Simulation summary

formula  case  method  remark  result
clean monoclinic HfO2(-111) surface  C atom (bonded to 3 H and C; 3.8 Å above the adsorbate-free surface's top heavy atom; one of 2 alike) of intact adsorbed SiH3(NiPr2), adsorption density 0.76 nm⁻²  HSE06 ΔSCF on r2SCAN+rVV10 geometries  its lab check passed, but had no case like this; at best metastable, as a reacted form is lower  BE(C 1s) relative to E_vac of the surface prior to adsorption (single-line experimental calibration) 289.72 eV
C-type (bixbyite) In2O3(111) without adsorbates  C atom (bonded to H, O and 2 C) of intact adsorbed iPrOH, adsorption density 0.56 nm⁻²  PBEsol ΔSCF on r2SCAN+rVV10 geometries  -  BE(C 1s) relative to E_vac of the surface prior to adsorption (single-line experimental calibration) 292.06 eV
bare, unpassivated (100) TiN  C atom (in C2H6In; bonded to 3 H and In; one of 2 alike) of the adsorbed product of the step InMe3 → InMe2* + Me*, adsorption density 0.86 nm⁻²  RPBE ΔSCF on r2SCAN+rVV10 geometries  its lab check passed, but had no case like this; the product may have lower forms  C 1s BE (vs. E_F, one-point calibration to experiment) 283.75 eV
bare cubic TaN(100), distorted  C atom (bonded to 2 O, and to N and 2 Ta of the surface) of intact adsorbed CO2, coverage 0.65 per nm²  RPBE ΔSCF on r2SCAN+rVV10 geometries  its lab check passed, but had no case like this; the thin slab distorts; the surface is metastable, as it has a lower form; the slab is probably too thin, so it may be 0.4 eV off; a bond of the surface opens  C 1s BE (vs. E_F, one-point calibration to experiment) 286.93 eV
hydroxylated hexagonal La2O3(0001), with 10.0 OH per nm²  C atom (in C6H17N2OZr; bonded to 2 H, N and C; one of 2 alike) of the adsorbed product of the step O-Zr(NEtMe)3* + H2O → O-Zr(NEtMe)2(OH)* + HNEtMe (earlier: Zr(NEtMe)4 binds at O-H and loses NEtMe as HNEtMe), coverage 0.83 per nm²  PBEsol ΔSCF on r2SCAN+rVV10 geometries  its lab check passed, but had no case like this; one of several forms of this termination; the surface is metastable, as it has a lower form; the product may have lower forms; a little less sure, as it converged slowly  BE(C 1s) relative to E_vac of the surface prior to adsorption (single-line experimental calibration) 289.44 eV
pristine Ru(0001)  C atom (bonded to 4 C; C-C 1.52 to 1.55 Å) of intact adsorbed 2,2,6,6-tetramethyl-3,5-heptanedione (enol), adsorption density 0.63 nm⁻²  r2SCAN ΔSCF on r2SCAN+rVV10 geometries  its lab check passed, but had no case like this  C 1s BE (vs. E_F, one-point calibration to experiment) 284.87 eV
pristine Ir(111)  C atom (bonded to H and 2 C, and to Ir of the surface; C-C 1.45 to 1.50 Å, C-surface Ir 2.18 Å) of intact adsorbed Ir(acac)3, adsorption density 0.63 nm⁻²  PBEsol ΔSCF on r2SCAN+rVV10 geometries  its lab check passed, but had no case like this  C 1s BE (vs. E_F, one-point calibration to experiment) 283.92 eV
amorphous InGaZnO4 surface with OH at an areal density of 6.9 nm⁻²  C atom (bonded to 3 H and Pt; one of 3 alike) of intact adsorbed Pt(MeCp)Me3, adsorption density 0.86 nm⁻²  PBEsol ΔSCF on r2SCAN+rVV10 geometries  its lab check passed, but had no case like this; one small patch, and a learned potential made the glass; the surface is metastable, as it has a lower form; partly dissociated, with a bond stretched by over 18%; a bond of the surface opens  BE(C 1s) relative to E_vac of the surface prior to adsorption (single-line experimental calibration) 288.86 eV